Computed values

Sr2TiGeO6 (No. 225) by rigid-ion Morse (force field) -> bulk elastic modulus 184 GPa
BaSn2O3 (No. 15) by PBEsol -> bulk elastic modulus 44 GPa
BaHfP2O8 (No. 164) by SevenNet-0+D3(BJ) (machine-learned potential) -> bulk elastic modulus 70 GPa
Na3TlI4 (Cmmm) by PET-MAD-S 1.6+D3(BJ) (machine-learned potential) -> bulk elastic modulus 19 GPa